Simulation summary

[hybrid DFT (HSE06)] Ni8Ga2Sb, thin film exposing the (001) face, thickness ≈ 11 Å, indices referred to the ordered cell, Pt substituted for the outermost Ni: calculated bandgap = 0.0 eV
[DFT (PBEsol)] CoPt6Ni5 (space group P4/mmm), neutral missing nickel atom (v_Ni) (site 2 of 3), supercell of 48 atoms: density of states within about 0.4 eV of the Fermi energy = 1.425 states/eV per atom, spin polarization near EF = -39.08 %, total spin magnetic moment of the cell = 29.91 μB, highest spin moment of any atom = 1.987 μB
[PET-OMat-S (machine-learned potential)] Fe2Ge (space group P-62m): volume per atom = 13 Å3/atom
[r2SCAN+D3(BJ)] CuIn2AsS2 (space group I-4m2), (100) slab, 4.1-Å-thick slab: electron affinity = 4.1 eV
[DFT (PBEsol)] B4PAsSb2 (space group R3m): calculated minimum direct band gap = 1.249 eV
[HSEsol] RhCo3Ni2 (space group Pm): density of states within about 0.4 eV of the Fermi energy = 0.372 states/eV per atom, spin polarization near EF = -44.40 %, highest spin moment of any atom = 2.194 μB
[DFT (r2SCAN)] Ta3Nb13 (space group Amm2): density of states within about 0.4 eV of the Fermi energy = 1.351 states/eV per atom
[DFT (r2SCAN)] hexagonal La2O3: second-order elastic constant C44 = 63.76 GPa, isotropic Poisson ratio (VRH) = 0.343, vL (polycrystal) = 5.214 km s⁻¹, S-wave velocity of the polycrystalline material = 2.547 km s⁻¹, θD from elastic constants = 335.0 K; vs measured: Debye temperature = 433 K